DFT results

Crystal	Theory	log₁₀(k_1/s⁻¹), forward step, per site with θ = 1 for each adsorbed reactant, T = 200 °C	log₁₀(k_1/s⁻¹), forward step, per site with θ = 1 for each adsorbed reactant, T = 300 °C	log₁₀(k_1/s⁻¹), forward step, per site with θ = 1 for each adsorbed reactant, T = 400 °C	log10 k_b (s⁻¹ per site, unit coverages) at 300 °C
CH2CNC* + O* -> CHCNC* + OH* on Ru (10-15)	harmonic transition-state theory on RPBE//rev-vdW-DF2	-8.5	-4.7	-2.0	0.3